Relaxed structures from a DFT study of the ligand transfer F* + AlCl2(CH3) → Cl* + AlFCl(CH3), which hands Cl to a top Al atom (originally bonded to 3 O and 3 F) on fluorinated α-Al2O3(0001), with 15.3 F per nm²

They can include metastable forms and reference structures, such as a clean host or a free molecule. Learned potentials proposed many of the starting structures, and made any amorphous part.

A slab (Al43CCl2F42H3O42), relaxed in r2SCAN+rVV10 with the first 28 atoms held:
133
Lattice="12.5758 0 0 -6.2879 10.891 0 0 0 25" pbc="T T F"
F 10.91 0.639 6
F 1.387 1.123 6.001
F 3.873 1.349 6.001
F 6.419 2.195 6.001
F 9.472 2.679 6
F -0.618 2.905 6
F 1.928 3.751 6
F 4.981 4.235 6
F 7.466 4.461 6
F -2.563 5.307 6
F 0.489 5.791 6
F 2.975 6.017 6
F 5.521 6.863 6
F -4.002 7.347 6
F -1.516 7.573 6
F 1.03 8.419 6.001
F 4.082 8.903 6
F 6.568 9.129 6
F -3.462 9.975 6
F -0.409 10.459 6
F 2.077 10.684 6
Al 5.391 1.038 6.824
Al 0.899 2.593 6.824
Al 8.984 4.149 6.824
Al 4.492 5.705 6.824
Al 0.001 7.261 6.824
Al -4.491 8.817 6.824
Al 3.594 10.373 6.824
Al 2.696 0.519 7.153
Al 10.78 2.075 7.152
Al 6.289 3.63 7.153
Al 1.797 5.186 7.152
Al -2.694 6.742 7.153
Al 5.391 8.298 7.152
Al 0.899 9.854 7.152
O 4.28 0.076 8.065
O 6.779 0.556 8.065
O 9.606 0.924 8.067
O -0.213 1.632 8.067
O 2.287 2.112 8.065
O 5.114 2.48 8.065
O 7.873 3.188 8.066
O 10.371 3.668 8.066
O 0.622 4.036 8.065
O 3.382 4.744 8.066
O 5.88 5.224 8.065
O 8.706 5.592 8.065
O -1.109 6.299 8.065
O 1.389 6.779 8.065
O 4.215 7.148 8.065
O 6.974 7.857 8.068
O -3.103 8.336 8.065
O -0.276 8.703 8.065
O 2.484 9.411 8.065
O 4.982 9.892 8.067
O -4.769 10.259 8.068
Al 0.001 0.002 8.884
Al 8.085 1.557 8.88
Al 3.594 3.111 8.882
Al -0.898 4.668 8.882
Al 7.188 6.223 8.882
Al 2.695 7.779 8.877
Al -1.796 9.335 8.881
Al 5.391 1.038 9.425
Al 0.9 2.594 9.426
Al 8.984 4.15 9.426
Al 4.492 5.701 9.424
Al 0 7.26 9.425
Al -4.491 8.817 9.427
Al 3.594 10.374 9.424
O 8.362 0.113 10.24
O 1.113 0.962 10.24
O 3.871 1.669 10.239
O 6.698 2.038 10.242
O 9.198 2.517 10.242
O -0.621 3.226 10.24
O 2.206 3.594 10.241
O 4.706 4.072 10.241
O 7.464 4.78 10.242
O -2.285 5.151 10.241
O 0.215 5.629 10.242
O 2.974 6.337 10.241
O 5.798 6.702 10.238
O 8.299 7.184 10.24
O -1.518 7.892 10.241
O 1.309 8.262 10.238
O 3.811 8.743 10.242
O 6.559 9.45 10.249
O -3.181 9.817 10.238
O -0.682 10.296 10.24
O 11.188 0.477 10.251
Al 5.393 8.29 11.147
Al 2.701 0.519 11.161
Al 10.781 2.078 11.162
Al 6.288 3.631 11.165
Al 1.797 5.185 11.165
Al -2.693 6.743 11.164
Al 0.899 9.855 11.158
Al 0.01 0.008 11.485
Al 8.085 1.558 11.475
Al 3.594 3.111 11.479
Al -0.898 4.669 11.478
Al 7.189 6.222 11.48
Al 2.694 7.777 11.469
Al -1.794 9.335 11.478
F 7.061 0.4 12.311
F 9.6 1.241 12.312
F -0.483 1.479 12.303
F 2.564 1.955 12.308
F 5.109 2.797 12.31
F 7.6 3.025 12.311
F -1.928 3.514 12.309
F 0.617 4.355 12.31
F 3.108 4.582 12.309
F 6.156 5.071 12.309
F 8.704 5.911 12.311
F -1.382 6.138 12.31
F 1.669 6.627 12.311
F 4.211 7.48 12.31
F 6.707 7.706 12.289
F -2.824 8.181 12.309
F -0.276 9.021 12.307
F 2.215 9.25 12.3
F -4.76 10.566 12.295
F -2.274 10.807 12.306
F 5.267 9.737 12.353
H 2.905 10.778 14.531
H 2.509 9.102 14.948
Al 5.023 9.503 15.118
Cl 0.2 0.107 15.211
C 3.154 9.947 15.191
Cl 5.702 7.535 15.336
H 2.914 10.262 16.211

A slab (Al43CCl2F42H3O42), relaxed in r2SCAN+rVV10 with the first 28 atoms held:
133
Lattice="12.5758 0 0 -6.2879 10.891 0 0 0 25" pbc="T T F"
F 10.91 0.639 6
F 1.387 1.123 6.001
F 3.873 1.349 6.001
F 6.419 2.195 6.001
F 9.472 2.679 6
F -0.618 2.905 6
F 1.928 3.751 6
F 4.981 4.235 6
F 7.466 4.461 6
F -2.563 5.307 6
F 0.489 5.791 6
F 2.975 6.017 6
F 5.521 6.863 6
F -4.002 7.347 6
F -1.516 7.573 6
F 1.03 8.419 6.001
F 4.082 8.903 6
F 6.568 9.129 6
F -3.462 9.975 6
F -0.409 10.459 6
F 2.077 10.684 6
Al 5.391 1.038 6.824
Al 0.899 2.593 6.824
Al 8.984 4.149 6.824
Al 4.492 5.705 6.824
Al 0.001 7.261 6.824
Al -4.491 8.817 6.824
Al 3.594 10.373 6.824
Al 2.695 0.519 7.153
Al 10.78 2.075 7.153
Al 6.288 3.63 7.153
Al 1.797 5.186 7.153
Al -2.693 6.742 7.152
Al 5.39 8.299 7.153
Al 0.899 9.854 7.152
O 4.28 0.076 8.065
O 6.778 0.556 8.065
O 9.605 0.924 8.066
O -0.212 1.632 8.066
O 2.287 2.112 8.066
O 5.113 2.48 8.066
O 7.873 3.188 8.066
O 10.371 3.668 8.066
O 0.622 4.036 8.066
O 3.382 4.744 8.066
O 5.88 5.225 8.067
O 8.708 5.592 8.066
O -1.11 6.299 8.066
O 1.388 6.78 8.065
O 4.217 7.147 8.068
O 6.975 7.854 8.066
O -3.103 8.334 8.066
O -0.277 8.703 8.065
O 2.483 9.412 8.064
O 4.983 9.891 8.066
O -4.768 10.258 8.067
Al 0 0.002 8.884
Al 8.085 1.556 8.882
Al 3.593 3.112 8.883
Al -0.896 4.667 8.882
Al 7.189 6.222 8.877
Al 2.695 7.78 8.881
Al -1.795 9.336 8.88
Al 5.39 1.038 9.426
Al 0.899 2.592 9.427
Al 8.985 4.146 9.425
Al 4.491 5.705 9.428
Al 0.001 7.26 9.425
Al -4.49 8.818 9.424
Al 3.593 10.375 9.424
O 8.361 0.113 10.24
O 11.19 0.48 10.241
O 1.111 0.959 10.241
O 3.871 1.669 10.241
O 6.698 2.038 10.241
O 9.198 2.516 10.241
O -0.622 3.224 10.242
O 2.206 3.593 10.242
O 4.706 4.074 10.243
O 7.463 4.78 10.238
O -2.286 5.15 10.241
O 0.213 5.628 10.242
O 2.97 6.336 10.24
O 8.295 7.187 10.248
O -1.52 7.891 10.241
O 1.306 8.261 10.241
O 3.802 8.74 10.233
O 6.567 9.441 10.246
O -3.182 9.817 10.239
O -0.683 10.296 10.24
O 5.802 6.71 10.251
Al 5.379 8.301 11.149
Al 2.696 0.519 11.162
Al 10.781 2.073 11.165
Al 6.288 3.626 11.164
Al 1.798 5.185 11.166
Al -2.692 6.741 11.159
Al 0.899 9.854 11.163
Al 8.087 1.554 11.478
Al 3.593 3.111 11.481
Al -0.897 4.667 11.478
Al 7.187 6.214 11.469
Al 2.691 7.778 11.477
Al -1.794 9.337 11.473
Al -6.286 10.89 11.484
F 7.055 0.401 12.309
F 9.601 1.24 12.309
F -0.484 1.468 12.311
F 2.563 1.954 12.309
F 5.11 2.795 12.309
F 7.602 3.024 12.309
F -1.928 3.513 12.31
F 0.616 4.353 12.311
F 3.108 4.581 12.31
F 6.163 5.065 12.309
F 8.702 5.904 12.304
F -1.386 6.137 12.311
F 1.664 6.623 12.31
F 4.213 7.464 12.292
F -2.829 8.182 12.306
F -0.282 9.02 12.309
F 2.211 9.249 12.307
F 5.25 9.726 12.294
F -4.766 10.566 12.301
F -2.28 10.803 12.309
F 6.703 7.676 12.359
H -3.272 7.706 14.782
H 8.628 6.071 14.895
Al 6.78 7.819 15.119
Cl 5.097 6.58 15.234
Cl 6.446 9.883 15.249
C -4.023 7.089 15.276
H -3.767 7.057 16.34

A slab (Al42ClF41O42), relaxed in r2SCAN+rVV10 with the first 28 atoms held:
126
Lattice="12.5758 0 0 -6.2879 10.891 0 0 0 25" pbc="T T F"
F 10.91 0.639 6
F 1.387 1.123 6.001
F 3.873 1.349 6.001
F 6.419 2.195 6.001
F 9.472 2.679 6
F -0.618 2.905 6
F 1.928 3.751 6
F 4.981 4.235 6
F 7.466 4.461 6
F -2.563 5.307 6
F 0.489 5.791 6
F 2.975 6.017 6
F 5.521 6.863 6
F -4.002 7.347 6
F -1.516 7.573 6
F 1.03 8.419 6.001
F 4.082 8.903 6
F 6.568 9.129 6
F -3.462 9.975 6
F -0.409 10.459 6
F 2.077 10.684 6
Al 5.391 1.038 6.824
Al 0.899 2.593 6.824
Al 8.984 4.149 6.824
Al 4.492 5.705 6.824
Al 0.001 7.261 6.824
Al -4.491 8.817 6.824
Al 3.594 10.373 6.824
Al 6.285 3.629 7.148
Al 1.8 5.182 7.148
Al -2.69 6.743 7.146
Al 0.895 9.856 7.145
Al 2.674 0.513 7.166
Al 10.801 2.058 7.16
Al 5.396 8.324 7.161
O 9.572 0.936 8.043
O 2.309 2.132 8.041
O 6.986 7.824 8.04
O 4.278 0.077 8.073
O 6.766 0.555 8.064
O -0.2 1.631 8.081
O 5.119 2.484 8.069
O 7.863 3.198 8.065
O 10.369 3.666 8.071
O 0.632 4.046 8.06
O 3.39 4.752 8.07
O 5.88 5.227 8.077
O 8.717 5.588 8.072
O -1.111 6.292 8.075
O 1.387 6.776 8.068
O 4.223 7.152 8.083
O -3.092 8.32 8.07
O -0.28 8.697 8.07
O 2.464 9.414 8.054
O 4.973 9.897 8.089
O -4.765 10.244 8.088
Al 8.06 1.561 8.865
Al 3.598 3.114 8.878
Al -0.882 4.653 8.87
Al 7.197 6.223 8.856
Al 2.684 7.79 8.861
Al -1.798 9.336 8.877
Al 0.016 0.002 9.134
Al 5.378 1.035 9.429
Al 0.928 2.563 9.404
Al 8.98 4.157 9.407
Al 4.497 5.704 9.428
Al -0.002 7.249 9.429
Al -4.486 8.811 9.399
Al 3.585 10.415 9.385
O 8.342 0.117 10.232
O 11.131 0.496 10.208
O 1.165 1.002 10.219
O 3.872 1.67 10.248
O 9.167 2.531 10.221
O -0.603 3.205 10.219
O 2.22 3.603 10.235
O 7.46 4.778 10.24
O 2.984 6.344 10.249
O 3.751 8.773 10.211
O 6.597 9.35 10.202
O -0.685 10.29 10.243
O 6.689 2.036 10.25
O 4.716 4.081 10.254
O -2.283 5.109 10.275
O 0.218 5.617 10.255
O 5.814 6.729 10.289
O 8.316 7.169 10.259
O -1.514 7.874 10.266
O 1.298 8.25 10.252
O -3.186 9.797 10.255
Al 5.331 8.403 10.949
Al 10.749 2.023 10.971
Al 2.611 0.513 11.122
Al 6.284 3.622 11.166
Al 1.817 5.177 11.157
Al -2.667 6.717 11.17
Al 0.899 9.85 11.156
Al 7.214 6.204 11.442
Al 8.096 1.545 11.472
Al 3.587 3.083 11.475
Al -0.871 4.61 11.474
Al 2.699 7.773 11.47
Al -1.8 9.348 11.471
F 4.287 7.518 12.238
F 7.084 0.394 12.327
F 9.662 1.225 12.256
F 2.543 1.931 12.318
F 5.11 2.809 12.325
F 7.614 3.018 12.311
F -1.724 3.294 12.319
F 0.649 4.338 12.313
F 3.121 4.561 12.315
F 6.186 5.097 12.328
F 8.704 5.902 12.326
F -1.392 6.057 12.342
F 1.706 6.613 12.331
F -2.816 8.171 12.338
F -0.286 9.034 12.319
F 2.22 9.237 12.313
F -2.3 10.813 12.294
F 5.36 9.653 12.44
F 6.9 7.751 12.485
F -4.684 10.438 12.458
Al 6.848 9.365 13.233
Cl 6.961 9.294 15.279

A slab (Al43CCl2F42H3O42), relaxed in r2SCAN+rVV10 with the first 28 atoms held:
133
Lattice="12.5758 0 0 -6.2879 10.891 0 0 0 25" pbc="T T F"
F 10.91 0.639 6
F 1.387 1.123 6.001
F 3.873 1.349 6.001
F 6.419 2.195 6.001
F 9.472 2.679 6
F -0.618 2.905 6
F 1.928 3.751 6
F 4.981 4.235 6
F 7.466 4.461 6
F -2.563 5.307 6
F 0.489 5.791 6
F 2.975 6.017 6
F 5.521 6.863 6
F -4.002 7.347 6
F -1.516 7.573 6
F 1.03 8.419 6.001
F 4.082 8.903 6
F 6.568 9.129 6
F -3.462 9.975 6
F -0.409 10.459 6
F 2.077 10.684 6
Al 5.391 1.038 6.824
Al 0.899 2.593 6.824
Al 8.984 4.149 6.824
Al 4.492 5.705 6.824
Al 0.001 7.261 6.824
Al -4.491 8.817 6.824
Al 3.594 10.373 6.824
Al 2.696 0.519 7.153
Al 10.78 2.075 7.152
Al 6.289 3.631 7.152
Al 1.797 5.186 7.152
Al -2.694 6.742 7.153
Al 5.391 8.298 7.152
Al 0.899 9.854 7.152
O 4.28 0.076 8.065
O 6.779 0.556 8.065
O 9.606 0.924 8.067
O -0.213 1.632 8.067
O 2.287 2.112 8.065
O 5.114 2.48 8.065
O 7.873 3.188 8.065
O 10.371 3.668 8.066
O 0.622 4.035 8.065
O 3.382 4.744 8.066
O 5.88 5.224 8.065
O 8.706 5.592 8.065
O -1.109 6.3 8.065
O 1.389 6.779 8.065
O 4.215 7.148 8.065
O 6.974 7.857 8.068
O -3.103 8.336 8.065
O -0.276 8.703 8.065
O 2.484 9.411 8.065
O 4.982 9.892 8.067
O -4.769 10.259 8.068
Al 0.001 0.002 8.884
Al 8.085 1.557 8.88
Al 3.594 3.111 8.882
Al -0.898 4.668 8.882
Al 7.188 6.223 8.882
Al 2.695 7.779 8.877
Al -1.796 9.335 8.881
Al 5.391 1.038 9.425
Al 0.9 2.595 9.426
Al 8.984 4.15 9.426
Al 4.492 5.701 9.423
Al 0 7.26 9.425
Al -4.491 8.817 9.427
Al 3.594 10.374 9.424
O 8.362 0.113 10.24
O 1.113 0.962 10.24
O 3.871 1.669 10.24
O 6.698 2.038 10.242
O 9.198 2.517 10.241
O -0.621 3.226 10.24
O 2.206 3.594 10.241
O 4.706 4.072 10.241
O 7.464 4.78 10.242
O -2.285 5.151 10.241
O 0.216 5.629 10.242
O 2.974 6.337 10.241
O 5.798 6.702 10.238
O 8.299 7.184 10.24
O -1.518 7.892 10.241
O 1.309 8.262 10.238
O 3.811 8.743 10.242
O 6.559 9.45 10.249
O -3.181 9.817 10.238
O -0.682 10.297 10.24
O 11.188 0.477 10.251
Al 5.393 8.29 11.147
Al 2.701 0.519 11.161
Al 10.781 2.078 11.162
Al 6.288 3.631 11.165
Al 1.797 5.185 11.165
Al -2.693 6.743 11.164
Al 0.899 9.855 11.158
Al 0.01 0.008 11.485
Al 8.085 1.558 11.475
Al 3.594 3.112 11.479
Al -0.898 4.669 11.478
Al 7.189 6.222 11.48
Al 2.694 7.777 11.469
Al -1.794 9.335 11.478
F 7.061 0.4 12.311
F 9.601 1.241 12.312
F -0.483 1.479 12.303
F 2.564 1.955 12.307
F 5.109 2.797 12.31
F 7.6 3.024 12.311
F -1.929 3.514 12.308
F 0.617 4.355 12.31
F 3.108 4.582 12.309
F 6.156 5.071 12.309
F 8.704 5.91 12.311
F -1.382 6.138 12.309
F 1.669 6.627 12.311
F 4.211 7.479 12.31
F 6.707 7.705 12.289
F -2.824 8.181 12.309
F -0.276 9.021 12.307
F 2.215 9.25 12.3
F -4.76 10.566 12.295
F -2.274 10.807 12.306
F 5.267 9.737 12.353
H 2.904 10.783 14.532
H 2.507 9.106 14.945
Al 5.022 9.505 15.115
Cl 0.199 0.108 15.21
C 3.152 9.949 15.19
Cl 5.7 7.537 15.335
H 2.913 10.262 16.211
